Hf0.5Zr0.5O2:Sr (Pca2₁, 3.12% cation-site substitution, 1.56% of O sites vacant for charge balance), (001) film, -1% epitaxial strain, one Zr16Hf15SrO63 SQS supercell by r2SCAN+rVV10 -> mean bond length of Sr 2.432 Å